Calculated properties

We ran SOGGA on tetragonal GaZn₂Ti₃ [#123] and found that its enthalpy of formation is -0.33 eV per atom.

We ran PBEsol on monoclinic ZnGePAs [#9] and found that its enthalpy of formation is -0.17 eV per atom.

We ran PBEsol on monoclinic ordered Cs₀.₅Rb₀.₅LiSnS₂ [#8] and found that its enthalpy of formation is -0.99 eV per atom.

When orthorhombic AlRuTi [#63] is calculated with PBEsol, the enthalpy of formation is -0.53 eV per atom.

When monoclinic ordered Cs₀.₂₅Rb₀.₂₅K₀.₅I [#10] is calculated with HSE06, the enthalpy of formation is -1.71 eV per atom.

When tetragonal V₂PtSi₂ [#127] is calculated with HSE06 (remark: doubtful: it includes the strain energy of another functional's geometry), the enthalpy of formation is -0.63 eV per atom.

When BeCd2S3 [Cmc21] is calculated with PET-OMAD-S+D3(BJ) (machine-learned potential), the enthalpy of formation is -0.83 eV per atom.

When TaRh [P4/mmm] is calculated with OFR2, the enthalpy of formation is -0.47 eV per atom.

When triclinic ordered BaSn₀.₂₅Ge₀.₇₅O₃ [#1] is calculated with MACE-MPA-0 (machine-learned potential), the enthalpy of formation is -2.37 eV per atom.

We ran r²SCAN on tetragonal YLaO₂Te [#107] and found that its enthalpy of formation is -3.27 eV per atom.

We ran SevenNet-l3i5 (machine-learned potential) on tetragonal Au₃Sc₂Ca [#123] and found that its enthalpy of formation is -0.83 eV per atom.

When orthorhombic TaAsSe [#57] is calculated with r²SCAN, the enthalpy of formation is -0.47 eV per atom.

We ran r²SCAN+D3(BJ) on monoclinic LaAcK₂S₄ [#10] and found that its enthalpy of formation is -2.28 eV per atom.

We ran r²SCAN+D3(BJ)-ATM on orthorhombic ordered Mg₀.₅Cd₀.₂₅Zn₀.₂₅Se₀.₅S₀.₅ [#38] (remark: doubtful: it includes the strain energy of another functional's geometry) and found that its enthalpy of formation is -1.20 eV per atom.

We ran PBEsol on rhombohedral ordered AlP₀.₆As₀.₄ [#160] and found that its enthalpy of formation is -0.52 eV per atom.

When monoclinic Au₂InSb [#6] is calculated with LDA (remark: doubtful: it includes the strain energy of another functional's geometry), the enthalpy of formation is -0.14 eV per atom.